First-principles data

r2SCAN run on TaAs (tantalum arsenide) [I41md], unsupported (001) film with a thickness of 0.59 nm, made, ordered adsorption of 8.4 H atoms per nm² on the top Ta face of an asymmetrically terminated film 4 atomic layers thick, current flow at 300 K along the in-plane <100> direction that conducts less, from projections on atom-centered spheres (remark: magnetic here, unlike the bulk, perhaps spuriously; functionals differ widely on its moments) finished: fraction of the ballistic conductance carried by the adsorbed H atoms = 0.3 %, proportion of the total ballistic conductance G_bal in atomic plane 1 from the top (a plane of tantalum) = 52.7 %, proportion of the total ballistic conductance G_bal in atomic plane 2 from the top (a plane of arsenic) = 6.8 %, proportion of the total ballistic conductance G_bal in atomic plane 3 from the top (a plane of tantalum) = 26.3 %, proportion of the total ballistic conductance G_bal in atomic plane 4 from the top (a plane of arsenic) = 13.9 %
r2SCAN run on Ni2Si [Pnma], free-standing 1.05 nm diameter [010] nanowire, 30 atoms per repeat, as Ni20Si10, 300 K, current along the wire, by projection on atomic spheres (remark: magnetic here, unlike the bulk, perhaps spuriously; functionals differ widely on its moments; its moments gain little, and may vanish with more k-points) finished: ballistic conductance projected onto the under-coordinated atoms, normalised to the total = 67.0 %
r2SCAN run on TiAl [P4/mmm], free-standing 3.01 nm thick (111) film, indices of the four-atom cell, 13 atomic layers, 300 K, current along [1-10], by projection on atomic spheres (remark: magnetic here, unlike the bulk, perhaps spuriously; functionals differ widely on its moments) finished: relative contribution of atomic layer 7 from the top (aluminum and titanium) to the ballistic conductance = 8.7 %